Within HSE06+D3, Cu₂Tl₂GeS₄ [Pccm] is found to have an average volume per atom of 20.4 Å³/atom.
Within GGA-PBE, GaLaBa [Cmcm] is found to have an average volume per atom of 39.3 Å³/atom.
BiAuRa [P-6m2] was studied in r²SCAN, where its average volume per atom equals 35.2 Å³/atom.
CuBi₂TlS₄ [Cmc2₁] was studied in r²SCAN, where its average volume per atom equals 25.1 Å³/atom.
Within r²SCAN, GaAl₃As₄O₁₆ [I-4] is found to have an average volume per atom of 16.3 Å³/atom.
In3Hf4N3 [R-3m] was studied in r²SCAN, where its average volume per atom equals 16.2 Å³/atom.
Within r2SCAN+rVV10, ReNbO₆ [C2] is found to have an average volume per atom of 13.4 Å³/atom.
SnAs2O7 [R-3] was studied in r2SCAN+rVV10, where its average volume per atom equals 15.1 Å³/atom.